[optB88-vdW//rev-vdW-DF2] the reaction H2O* + Cl* → HCl* + OH* on Rh(111) precovered with 6.0 Cl per nm², 1.01 nm² cell (remark: the same calculation in rev-vdW-DF2 missed its lab check on clean surfaces' barriers; the barrier may be too high, as the path starts above the reactants' lowest state): activation barrier from the separately adsorbed reactants = 1.47 eV, reverse activation barrier from the separately adsorbed products = 0.23 eV
[r2SCAN+rVV10//rev-vdW-DF2] surface reaction RuOF4(ads) + AlH3(ads) → AlH3F(ads) + RuOF3(ads) on Ru(0001) (remark: the same calculation in rev-vdW-DF2 missed its lab check): activation barrier from the separately adsorbed reactants = 0.13 eV
[optB88-vdW//rev-vdW-DF2] the reaction H2* + O* → OH* + H* on Mo(110) precovered with 8.0 O per nm², 1.12 nm² cell (remark: the same calculation in rev-vdW-DF2 missed its lab check on clean surfaces' barriers; the layer rearranges into a higher form than its reference, and a lower one may exist): activation barrier from the separately adsorbed reactants = 0.94 eV, reverse activation barrier from the separately adsorbed products = 1.08 eV
[RPBE//rev-vdW-DF2] reaction Ir(MeCp)(cod)* + O* → Ir(MeCp)* + cyclo[CH(O)CH2CH2CHCHCH2CH2CH]* on Ir(111), cod: 1,5-cyclooctadiene (remark: the path may rise further; only an estimate, as no saddle converged): activation barrier from the separately adsorbed reactants = 2.09 eV